{"compound": "wurtzite CdO", "method": "GGA-PBE", "remark": "doubtful", "C44 [GPa]": 18.13, "ν (Hill average)": 0.407, "polycrystalline longitudinal sound velocity [km s⁻¹]": 4.301, "polycrystalline shear wave velocity [km s⁻¹]": 1.699, "Debye temperature ΘD from the average sound velocity [K]": 222.1, "experiment": "CdO (cubic, Fm-3m): Debye temperature 415 K"}